r2SCAN with HSE06 band edges run on ZrAl3 on InP(001) (remark: this method failed its lab check) finished: electron barrier = 0.23 eV, hole barrier = 1.11 eV